Simulation summary

HSE06-D3(BJ)//r2SCAN+rVV10 with a CCSD(T) cluster correction predicts that the etch step (*O)3Si(CH3) + HCl(g) → (*O)2SiCl(CH3) + *OH (HCl breaking the Si-O back bond) on α-cristobalite SiO2(101) at 4.9 Si-CH3 groups/nm² (1.63 nm² supercell) (remark: r2SCAN+rVV10 missed its lab check on barriers) has an activation barrier (from the adsorbed state) of 1.76 eV, a transition-state energy (relative to the separated reactants) of 1.44 eV and a reverse barrier of 0.66 eV.